hybrid DFT (HSE06) run on Ni₅AuSn₆ in R-3, rhombohedral, -0.75% biaxial strain in the (0001) plane finished: density of states within about 0.4 eV of the Fermi energy = 0.365 states/eV per atom, strain energy per atom = 0.963 meV atom⁻¹, mean in-plane stress (negative in compression) = -1.162 GPa
DFT (PBEsol) run on YSnSb₂ in P4/mmm, tetragonal finished: density of states within about 0.4 eV of the Fermi energy = 0.504 states/eV per atom, highest zone-center phonon frequency of the computed cell = 180.6 cm^-1
rVV10 run on Ti6TeSe3 in Amm2 finished: density of states within about 0.4 eV of the Fermi energy = 0.733 states/eV per atom, G_VRH = 33.03 GPa, VRH-averaged elastic modulus E = 82.09 GPa, highest zone-center phonon frequency of the computed cell = 313.8 cm^-1, enthalpy of mixing ΔH_mix from the I4/mmm end members Ti₃Te₂ and Ti₃Se₂ = 4.719 meV atom⁻¹, Hill-averaged Poisson ratio = 0.242
optB88-vdW run on CrFe₂ScN in P4/mmm, tetragonal finished: density of states within about 0.4 eV of the Fermi energy = 0.937 states/eV per atom, electron spin polarization in an energy window around E_F = -7.81 %, largest local spin magnetic moment μ_spin = 1.347 μ_B
DFT (r2SCAN) run on C₅Ge₄Si₃ in P3m1, trigonal finished: density of states within about 0.4 eV of the Fermi energy = 0.144 states/eV per atom
DFT (r2SCAN) run on BaAg2GeSi in Fmm2 finished: density of states within about 0.4 eV of the Fermi energy = 0.361 states/eV per atom, highest zone-center phonon frequency of the computed cell = 291.7 cm^-1
optB88-vdW run on cubic Ti₂C finished: density of states within about 0.4 eV of the Fermi energy = 0.550 states/eV per atom
DFT (r2SCAN) run on Ti₄Si₃C in Pm-3m, cubic finished: density of states within about 0.4 eV of the Fermi energy = 0.267 states/eV per atom, highest zone-center phonon frequency of the computed cell = 463.2 cm^-1